* TiMoSi2 [Immm]: MACE-MPA-0 (machine-learned potential) bulk modulus B 210 GPa
* orthorhombic Bi2 O6 Te1 [Ccce, No. 68], in the Bi2SeO6 lattice: r2SCAN (remark: without LO-TO splitting) highest-frequency Γ mode without LO–TO splitting 804 1/cm
* W3SnS6Se2 [P3m1]: rVV10 E_f -0.55 eV per atom
* tetragonal Al1 Cl5 Cs2 [P4/mmm, No. 123]: PET-MAD-S 1.6 (machine-learned potential) atomic volume 33.7 Å3/atom
* orthorhombic ordered Ba0.75Ca0.25O [Cmmm, No. 65]: PBEsol lowest zone-center optical phonon frequency (negative if imaginary) -114.8 1/cm, relative permittivity εr (electronic contribution, averaged over directions) 4.264, n_avg (long-wavelength limit, mean over directions) 2.065
* trigonal Al1 Ga1 P3 Tl1 [P3m1, No. 156]: SCAN+rVV10 hole effective mass (harmonic mean over directions) 0.186 m₀
* cubic Mn5 Sc1 [F-43m, No. 216]: TPSS (remark: not the ground state) net magnetization 2.88 μ_B/atom
* monoclinic Cd1 Hg2 S5 Se1 Zn3 [Cm, No. 8], (001) in-plane biaxial strain of +3.6%, no out-of-plane cell relaxation: Stillinger-Weber (force field) (remark: without LO-TO splitting) highest-frequency Γ mode without LO–TO splitting 416 1/cm
* monoclinic Au1 P2 [P21/c, No. 14]: r2SCAN calculated VBM–CBM gap 0.16 eV
* tetragonal Au1 Br1 Cs2 [P4/mmm, No. 123]: SevenNet-l3i5 (machine-learned potential) atomic volume 42.8 Å3/atom
* Hf3S4Te2 [C2/m], +2% biaxial strain in the (100) plane: HSE06+D3(BJ) atomic volume 25.1 Å3/atom
* WO3 [P21/c], +3.6% shear strain between [001] and [010]: HSE06 (remark: without LO-TO splitting) highest-frequency Γ mode without LO–TO splitting 1109 1/cm
* Ag3BiS4 [C2/m]: PBEsol E_f -0.13 eV per atom
* monoclinic Ba2 Br3 Cl1 H2 [Pm, No. 6]: r2SCAN atomic volume 28.2 Å3/atom
* tetragonal tantalum(II) oxide (TaO) [P4/nmm, No. 129]: LDA density of states N(E) averaged over approximately EF ± 0.2 eV 0.588 states/eV per atom, average electron speed at the Fermi level 4.366 10⁵ m/s
* orthorhombic Mo3 V2 Zr1 [Cmmm, No. 65]: PBEsol bulk modulus B 202 GPa